We ran r2SCAN+rVV10 on Au(111) on a Pb-terminated tetragonal perovskite-type PbTiO3(100) substrate and found that its interface spacing is 2.88 Å.
When Hf(0001) on Ca-ended CaSnO3(010) (orthorhombic perovskite structure) is calculated with r2SCAN+rVV10, the interface spacing is 2.34 Å.
When Cd(0001) on a wurtzite-type GaN(10−10) substrate is calculated with r2SCAN+rVV10, the interface spacing is 2.48 Å.
We ran r2SCAN+rVV10 on Cu(111) on a β-NaFeO2-type LiGaO2(010) substrate and found that its interface spacing is 1.79 Å.
When Cu(001) on a rhombohedral trifluoride-type AlF3(01−12) substrate is calculated with r2SCAN+rVV10, the interface spacing is 2.06 Å.
We ran r2SCAN+rVV10 on W(110) on an Al2O3(0001) (corundum type) substrate and found that its interface spacing is 2.25 Å.
When Ni(111) on a Ru-terminated caesium chloride-type RuSi(111) substrate is calculated with r2SCAN+rVV10, the interface spacing is 1.96 Å.
We ran r2SCAN+rVV10 on RuAl(110) on Sr-ended SrHfO3(101) (orthorhombic perovskite structure) and found that its interface spacing is 2.24 Å.
We ran r2SCAN+rVV10 on Pt(111) on a valentinite-type Sb2O3(100) substrate and found that its interface spacing is 2.11 Å.
We ran r2SCAN+rVV10 on Fe(110) on a rock salt-type KCl(110) substrate and found that its interface spacing is 2.53 Å.
When Pt(001) on MgWO4(−111) (wolframite structure) is calculated with r2SCAN+rVV10, the interface spacing is 1.87 Å.
We ran r2SCAN+rVV10 on Ni(111) on a spinel-type MgAl2O4(001) substrate and found that its interface spacing is 2.28 Å.
We ran r2SCAN+rVV10 on Ir(001) on a HfO2(100) (polar orthorhombic hafnia type) substrate and found that its interface spacing is 1.53 Å.
We ran r2SCAN+rVV10 on Pt(111) on an anti-CdI2-type Nb2C(01−11) substrate and found that its interface spacing is 2.13 Å.
We ran r2SCAN+rVV10 on Ni(111) on CdF2(110) (fluorite structure) and found that its interface spacing is 2.15 Å.
When Ru(0001) on YVO4(110) (zircon structure) is calculated with r2SCAN+rVV10, the interface spacing is 1.83 Å.
When Fe(110) on a Sr-terminated orthorhombic perovskite-type SrSnO3(010) substrate is calculated with r2SCAN+rVV10, the interface spacing is 2.47 Å.
When Ru(0001) on Sr2TiO4(001) (K2NiF4 structure) is calculated with r2SCAN+rVV10 (remark: the interface didn't stay intact), the interface spacing is 2.44 Å.
We ran r2SCAN+rVV10 on AgMg(110) on Sc2O3(110) (bixbyite structure) and found that its interface spacing is 2.13 Å.
When Sb(0001) on SrMoO4(001) (scheelite structure) is calculated with r2SCAN+rVV10, the interface spacing is 2.75 Å.
We ran r2SCAN+rVV10 on Nb(110) on a WSi-terminated W5Si3-type W5Si3(110) substrate and found that its interface spacing is 1.97 Å.
When Ti(0001) on a cubic perovskite-type KMgF3(110) substrate is calculated with r2SCAN+rVV10, the interface spacing is 1.52 Å.
We ran r2SCAN+rVV10 on Rh(001) on a rock salt-type NaF(001) substrate and found that its interface spacing is 2.47 Å.
When Ni(001) on TiO2(001) (brookite structure) is calculated with r2SCAN+rVV10, the interface spacing is 1.59 Å.